Computed values

Formula & Symmetry & System & Method & out-of-plane strain normal to (0001) [%] \\
\hline
rhombohedral Cs₆OCl₄ & R3̄c & (0001) biaxial strain, ε = +2% & DFT-PBE & -1.051 \\
rhombohedral InAlPAs & R3m & (0001) biaxial strain, ε = +2% & DFT-PBEsol & -1.116 \\
trigonal Cd₂AsCl & P3m1 & (0001) biaxial strain, ε = -2.4% & DFT-PBE & 2.441 \\
HgZnSe2 & R3m & +1% biaxial strain in the (0001) plane & DFT-PBEsol & -0.795 \\
1T-titanium disulfide & - & (0001) biaxial strain, ε = -1% & r2SCAN+rVV10 & 0.482 \\
hexagonal Li₉Sn₄ & P6₃/mmc & (0001) biaxial strain, ε = +0.8% & DFT-PBE & -0.030 \\
rhombohedral ordered Sc₀.₈In₀.₂N & R3̄m & (0001) biaxial strain, ε = -2% & DFT (LDA) & 1.073 \\
trigonal Hf₂TaS₃Se₃ & P3m1 & (0001) biaxial strain, ε = -2.4% & PBE+D3(BJ) & 0.908 \\
trigonal HfSn₃S₂Se₆ & P3m1 & (0001) biaxial strain, ε = +1.6% & PBE+D3(BJ) & -1.404 \\
hexagonal ordered Ta₀.₅Nb₀.₅N & P6̄ & (0001) biaxial strain, ε = +1.5% & DFT-PBEsol & -0.673 \\
trigonal ordered MoSe₁.₅Te₀.₅ & P3m1 & (0001) biaxial strain, ε = -3% & PBE+D3(BJ) & 1.317 \\
rhombohedral Ti₂Mo₂C₃ & R3m & (0001) biaxial strain, ε = -1% & DFT-PBEsol & 0.609 \\
trigonal MgCo₆Si₄Ge₂ & P3m1 & (0001) biaxial strain, ε = +2% & DFT-PBEsol & -0.744 \\
rhombohedral Ti₅W₃C₄ & R3m & (0001) biaxial strain, ε = -1% & DFT-PBEsol & 0.749 \\
ZnSiAsSb & R3m & +0.5% biaxial strain in the (0001) plane & DFT-PBE & -0.294 \\
trigonal VSn₂S₃Se₃ & P3m1 & (0001) biaxial strain, ε = -1% & PBE+D3(BJ) & 0.927 \\
rhombohedral ordered GaTe₀.₅Se₀.₅ & R3m & (0001) biaxial strain, ε = -2.4% & r2SCAN+D3(BJ) & 1.597 \\
rhombohedral Zn₂SnGeO₆ & R3 & (0001) biaxial strain, ε = -1% & DFT-PBE & 0.766 \\
trigonal LiPdGaF₆ & P3̄1c & (0001) biaxial strain, ε = +2% & DFT-r2SCAN & -2.496 \\
rhombohedral CoNi₂Cu₂ & R3m & (0001) biaxial strain, ε = +0.75% & DFT-r2SCAN & -0.453 \\
trigonal ordered MoS₀.₅Se₁.₅ & P3m1 & (0001) biaxial strain, ε = +3% & rev-vdW-DF2 & -1.347 \\
rhombohedral Co₇NiSi₈ & R3 & (0001) biaxial strain, ε = -1.5% & DFT-PBEsol & 1.193 \\
rhombohedral Ta₃V₈W & R3m & (0001) biaxial strain, ε = +2.4% & DFT-PBE & -2.652 \\
rhombohedral Sc₂In₂GaN₅ & R3m & (0001) biaxial strain, ε = +1.5% & DFT (LDA) & -0.837 \\
trigonal HgZnSSe & P3m1 & (0001) biaxial strain, ε = -1.5% & DFT-PBE & 1.101 \\
trigonal ordered In₀.₇₅Ga₀.₂₅Se & P3m1 & (0001) biaxial strain, ε = -2% & PBE+D3(BJ) & 1.174 \\
Ga3P2As & P3m1 & -0.8% biaxial strain in the (0001) plane & DFT-PBEsol & 0.360 \\
trigonal TaWMoS₆ & P3m1 & (0001) biaxial strain, ε = +0.75% & r2SCAN+D3(BJ) & -0.316 \\
trigonal WTiCN & P3̄m1 & (0001) biaxial strain, ε = +0.75% & DFT-PBEsol & -0.545 \\
trigonal InAl₂As₃ & P3m1 & (0001) biaxial strain, ε = -2% & DFT-r2SCAN & 1.056 \\
Hf2Ti2CN3 & R3m & -1% biaxial strain in the (0001) plane & DFT-PBE & 0.642 \\
dhcp palladium & - & (0001) biaxial strain, ε = +2% & DFT-PBE & -1.951 \\